Calculated properties

We ran r2SCAN meta-GGA on Mo3Ni2K8O16 (C2, No. 5) (remark: the magnetic order is undecided) and found that its site magnetic moment (max.) is 0.67 Bohr magnetons, its saturation magnetic polarisation J_s is 0.04 T and its energy gain of the FM state over the most stable alternative spin configuration is 0.0 meV per magnetic atom.

We ran r²SCAN+D4 on ZnGeI4 (Pm, No. 6) and found that its ΔE_f is -0.46 eV per atom.